First-principles data

Q: What does HSE06@PBE give for the (010) surface of MgCdHgTe3 (Imm2) (6.9 Å film)?
A: The CBM depth below vacuum is 3.63 eV.

Q: What does DFT-HSE06 give for a potassium substitutional on barium (12-fold site) in Nb2SrBa3O9 (No. 164) (substitution level 1/6) (remark: doubtful)?
A: The total spin magnetic moment of the cell is 1 μ_B and the maximum local spin moment is 0.196 μ_B.

Q: What does MACE-MPA-0 (machine-learned potential) give for Ba2SrZr2SnO9 (Cmmm)?
A: The mean atomic volume is 14.9 A^3/atom.

Task: estimate the r2SCAN+D4 result for Hg2MgCdSTe3 (No. 6).
Answer: bulk modulus B0 44 GPa

Q: What does DFT-PBEsol give for Re4KRbAs4 (010) (No. 12) (film thickness 7.9 Å)?
A: The theoretical band gap Eg is 0.00 eV.

Q: What does DFT-PBE give for Fe2Mn (001) (No. 69) (film thickness 18.1 Å)?
A: The WF is 4.80 eV.

Task: estimate the DFT-PBE result for rutile GeO2 (100) (film thickness 8.9 Å).
Answer: VBM depth below vacuum 8.28 eV

Q: What does DFT-PBE give for SnMg (100) (No. 59) (film thickness 10.6 Å)?
A: The electronic density of states near the Fermi level (within about 0.2 eV) is 0.433 states/eV per atom.

Task: estimate the PBE+D3(BJ) result for GaCuI4 (No. 12) (remark: without LO-TO splitting).
Answer: highest optical phonon frequency at Γ 174 cm-1

Q: What does DFT-PBEsol give for MnVSi4 (100) (No. 12) (film thickness 7.5 Å) (remark: doubtful)?
A: The electronic density of states near the Fermi level (within about 0.2 eV) is 0.863 states/eV per atom.

Task: estimate the DFT-PBEsol result for a neutral O vacancy (site 2 of 6) in Mg2CdZn3O6 (P3m1) (48-atom cell, from the pure elements).
Answer: E_form 3.99 eV

Task: estimate the HSE06@PBE result for a neutral O interstitial in Ga2Al2GeO8 (C2/m) (39-atom cell).
Answer: theoretical widest band gap in the vicinity of the Fermi level 4.734 eV and theoretical occupied-unoccupied gap 4.734 eV